| crystal | case | functional | remark | bond length Ir-H [Å] | shortest bond length Ir-Ir [Å] | longest bond length Ir-Ir [Å] | bond length Ir-Si (to the adsorbate) [Å] |
|---|---|---|---|---|---|---|---|
| uncovered (111) face of iridium | surface Ir atom (bonded to H and 9 Ir, and to Si of the adsorbate; 0.2 Å above the adsorbate-free surface's top heavy atom) beside reacted SiH2(NHtBu)2 (split into C8H20N2Si (on Ir) and 2 × H (on Ir)), coverage 0.63 per nm² | r2SCAN+rVV10 | other products may be lower | 1.70 | 2.71 | 2.79 | 2.32 |